DFT results

According to HSEsol, La3PtCu (C2/m) has an average DOS within approximately ±0.2 eV of the Fermi level of 0.758 states/eV per atom.
At the LDA level, the (11-20) surface plane of F6NbZn (R-3, No. 148) (thickness t = 10.5 Å) shows an electron affinity (EA) of 4.34 eV.
According to RS-DDH, neutral Cu_i in FrLiPo (P4/nmm, No. 129) (24-atom supercell) (remark: doubtful: the moment doesn't fit the electron count, so bands are partly filled on this k-mesh) has a theoretical largest spacing between adjacent energy levels near the Fermi level of 0.412 eV, a theoretical HOMO-LUMO energy gap ΔEHL of 0.000 eV, a net spin magnetic moment per cell of 0.750 Bohr magnetons and a largest single-site spin moment (m_max) of 0.373 Bohr magnetons.
According to HSE06, the (100) surface of In2PAs (Pca21) (10.9 Å film) has a theoretical energy band gap of 1.11 eV.
At the BLYP level, the (1 1 0) surface plane of ordered Mg0.5Zn0.5S (I-42d, No. 122) (thickness t = 3.9 Å) (remark: doubtful: it includes the strain energy of another functional's geometry) shows a surface energy σ of 0.39 J m-2.
At the r²SCAN level, perovskite CdCsF3 shows a theoretical largest spacing between adjacent energy levels near the Fermi level of 4.082 eV and a theoretical HOMO-LUMO energy gap ΔEHL of 4.082 eV.
According to r²SCAN, the (11-20) surface plane of AlC2Nb4Si (P-6m2, No. 187) (thickness t = 7.8 Å) has a surface energy σ of 2.57 J m-2.
According to HSE06, the (110) surface of MgSc2Co (P4/mmm) (4.4 Å film) has a magnetic moment of 0.00 Bohr magnetons per atom.